{"formula": "gas-phase dissociative electron attachment e⁻ + PMe2(tBu) → PMe2⁻ + tBu", "xc": "ωB97M-V//ωB97X-D3(BJ)", "remark": "not checked against measurements", "0 K thermochemical threshold energy [eV]": 2.22}
{"formula": "InGaZnO4 (amorphous, low density, 4.75 g/cm³)", "case": "O atom (of those within 4 Å) whose 1s level changes most at an O vacancy holding one H (charge -1; with two electrons trapped on metals)", "xc": "LAK ΔSCF on r²SCAN geometries", "remark": "not checked against measurements; a learned potential made the glass; without the cell's charged background, about 0.2 eV higher per unit of positive charge; most sites may ionize in a larger cell; some sites aren't minima in HSE06; some sites include a lasting rearrangement of the glass; most sites are probably less stable than at charge +1", "site-averaged O 1s CLS (26 sites, site BE minus mean O BE in the defect-free film) [eV]": -0.64, "ΔBE(O 1s) relative to the O mean in the defect-free film (min of 26 sites) [eV]": -1.40, "E_b(O 1s, highest of 26 sites) − E_b(O 1s, defect-free film mean) [eV]": 0.18, "mean O 1s binding-energy shift of the 3 sites coordinated by 2 In and 1 Ga, referenced to the mean for O in the defect-free film [eV]": -0.41, "mean O 1s core-level binding-energy shift over the 3 sites bonded to 2 In, 1 Ga and 1 Zn (relative to the O mean in the defect-free film) [eV]": -0.51}
{"formula": "pristine RuAl(110)", "case": "surface Ru atom (bonded to H, 6 Al and 4 Ru, and to C and Ru of the adsorbate; 0.2 Å above the adsorbate-free surface's top heavy atom) beside intact adsorbed (2,4-dimethylpentadienyl)(ethylcyclopentadienyl)ruthenium, coverage 1.00 per nm²", "xc": "PBEsol ΔSCF on r²SCAN+rVV10 geometries", "remark": "its lab check passed, but had no case like this; partly dissociated, with a bond stretched by over 18%", "Ru 3d5/2 CLS relative to the substrate component [eV]": 0.45}
{"formula": "Ta", "sg": "Im-3m", "case": "randomly located fluorine interstitial defects (F_i), 12.0 per 100 lattice sites, atoms at rest, averaged over directions", "xc": "r²SCAN + Kubo-Greenwood on PBEsol geometries", "remark": "not checked against measurements; not fully relaxed", "electrical resistivity in the T → 0 limit [μΩ cm]": 77.2, "concentration-normalised residual resistivity of the defects [μΩ cm per % of sites]": 6.4}
{"formula": "polar Pca2₁ phase of ZrO2 with 6.25 cat.% Ca and 12.5 cat.% Nb", "case": "stress-free, one quasi-random Zr26Nb4Ca2O64 cell, uniform polarization reversal through the tetragonal structure", "xc": "r²SCAN+rVV10", "remark": "this method missed its lab check; real films switch at far lower fields", "intrinsic coercive field for forward switching, from the steepest slope of the energy path [MV/cm]": 8.9, "homogeneous-switching coercive field from the path's steepest slope, backward [MV/cm]": 8.5}
{"formula": "interstitial O in amorphous In-Ga-Zn oxide (In:Ga:Zn = 2:1:1)", "case": "at a site where it rests at charge 0 as a peroxide ion, with O bonded to In at 2.12 Å, In at 2.22 Å, and O bonded to Zn at 2.01 Å, In at 2.16 Å", "xc": "HISS", "remark": "a learned potential made the glass; not checked against measurements, and a related check on crystals missed; a single hole may be bound too weakly; one site in one model", "defect correlation energy U_eff [eV]": -0.77}
{"formula": "HfSiO4", "sg": "I41/amd", "case": "N on O's site next to Ti on Hf's site, in its lowest form at each charge", "xc": "r2SCAN", "remark": "not checked against measurements", "relaxation volume at charge -1, Fermi level at the top of the valence band [Å^3]": -2.2, "defect relaxation volume in charge state -1 at E_F = E_CBM [Å^3]": -6.2, "linear strain dependence of the formation energy under in-plane biaxial tension on (001), defect charge -1, Fermi level pinned at the valence band edge [meV/%]": 90, "strain sensitivity of the defect formation energy under [100] uniaxial tensile stress, signed minimum over orientations (q = -1, Fermi level at VBM) [meV/%]": 39, "max. dE_f/dε over orientations (uniaxial stress ∥ [100], tensile ε > 0, q = -1, E_F = E_VBM) [meV/%]": 46}
{"formula": "bare Ir(111)", "case": "band of the rock of CH3 bonded to N (the 2nd highest in wavenumber of 3 such; one mode per cell) at the reacting site before the step SiMe3* → SiMe2* + Me* (earlier: SiMe3(NMe2) dissociates at its bond to NMe2), 1.0 nm² cell", "xc": "rev-vdW-DF2", "remark": "not checked against measurements", "IR intensity per cell with the field normal to the surface [km/mol]": 0.0}
{"formula": "OH-terminated wurtzite ZnO(0001) (5.6 bridging OH nm⁻²)", "case": "band of the O-H stretch of OH bonded to three Zn (3 modes per cell) at the reacting site before the step O-H* + HfCl4 → O-HfCl3* + HCl, 1.1 nm² cell", "xc": "r²SCAN+rVV10", "remark": "such values missed their lab check in r2SCAN+rVV10; the slab has an unscreened polarization field", "ω_harm (intensity-weighted mean) [cm-1]": 3798, "anharmonic vibrational frequency in the Morse approximation [cm-1]": 3607, "harmonic frequency with H replaced by D [cm-1]": 2765}
{"formula": "gaseous MgS", "case": "name: magnesium monosulfide", "xc": "binary-encounter-Bethe (BEB) theory on G0W0 levels//ωB97X-D3(BJ)", "remark": "not checked against measurements", "electron-impact ionisation rate coefficient for Maxwellian electrons at kT = 2 eV [m³/s]": 1.8e-15, "electron-impact ionisation rate coefficient for Maxwellian electrons at kT = 3 eV [m³/s]": 8.9e-15, "electron-impact ionisation rate coefficient for Maxwellian electrons at kT = 5 eV [m³/s]": 3.6e-14, "electron-impact ionisation rate coefficient for Maxwellian electrons at kT = 10 eV [m³/s]": 1.2e-13}
{"formula": "gas-phase ion-pair formation e⁻ + Zr(NMe2)3(OSiH3) → Zr(NMe2)3⁺ + SiH3O⁻ + e⁻", "xc": "ωB97M-V//ωB97X-D3(BJ)", "remark": "not checked against measurements", "0 K thermochemical threshold energy [eV]": 7.87}
{"formula": "a free-standing (100) film of 6 cation layers cut from antipolar orthorhombic (Pbca) ZrO2", "case": "indexed on a 10.1 × 5.3 × 5.1 Å cell, with 4 H2O taken up on each face per 27 Å² cell", "xc": "r²SCAN+rVV10", "remark": "this method missed its lab check; the bare film is only metastable", "ΔE per adsorbed H2O with respect to the clean film (negative when adsorption is favored) [eV]": -1.298}
{"formula": "amorphous In-Ga-Zn oxide (In:Ga:Zn = 3:2:1)", "case": "Ga atom (with a share of the trapped electrons; neighbours O at 1.92, 1.95 and 2.04 Å; nearest metal In at 2.70 Å; 4.02 Å from the defect) at interstitial H (charge -1; as a hydroxyl; nearest metals Ga at 2.3 Å, In at 2.3 Å, In at 2.6 Å, In at 2.9 Å and Ga at 2.9 Å)", "xc": "r2SCAN", "remark": "a learned potential made the glass; it may ionize in a larger cell; metals trap two of the electrons, and in HSE06 such forms are almost never as stable as charge +1", "defect-induced increase in the s-electron population of the atom's sphere": 0.17}
{"formula": "Langmuir–Hinshelwood step Ru(CH2CHCHCH2)(CO)3* + O* → Ru(CH2CHCHCH)(CO)3* + OH* on the (0001) surface of Ru precovered with 10.1 O per nm²", "case": "1.59 nm² cell", "xc": "rev-vdW-DF2", "remark": "this method missed its lab check on clean surfaces' barriers; the clean surface's cell may differ in width; it binds differently on the clean surface", "transition-state destabilization relative to the clean surface, both energies referenced to the gas (positive = less stable) [eV]": 2.63}
{"formula": "amorphous multicomponent oxide with In, Ga and Zn cations in a mole ratio of 5:1:6", "case": "metal with a share of the trapped electrons at interstitial H (charge -1; with two electrons trapped on metals)", "xc": "r²SCAN ΔSCF", "remark": "not checked against measurements; a learned potential made the glass; without the cell's charged background, about 0.2 eV higher per unit of positive charge; most sites may ionize in a larger cell; some sites aren't minima in HSE06; most sites include a lasting rearrangement of the glass; most sites are probably less stable than at charge +1", "average Zn 2p chemical shift at 12 zinc sites from the mean zinc binding energy in the defect-free film [eV]": -0.11, "lowest Zn 2p chemical shift from the mean zinc binding energy in the defect-free film (12 sites where the atom is zinc) [eV]": -0.53, "highest zinc 2p binding-energy shift among the 12 sites occupied by zinc, with that element's mean in the defect-free film taken as zero [eV]": 0.35}
{"formula": "amorphous multicomponent oxide with In, Ga and Zn cations in a mole ratio of 3:1:2", "case": "H atom (neighbours In at 1.86 Å (which has 4 O), In at 2.02 Å (5 O); nearest O at 2.75 and 2.78 Å) at an O vacancy holding two H (charge 0; as two H on metals; the missing O was bonded to 2 In, 1 Ga and 1 Zn; nearest metals In at 2.0 Å, In at 2.2 Å, Ga at 2.3 Å, Zn at 2.8 Å and Ga at 3.3 Å)", "xc": "HSE06 on r²SCAN geometries", "remark": "such values missed their lab check, which had only other elements; a learned potential made the glass; includes a lasting rearrangement of the glass", "C_Q(²H) [MHz]": 0.057, "asymmetry η_Q of the quadrupole coupling tensor": 0.20}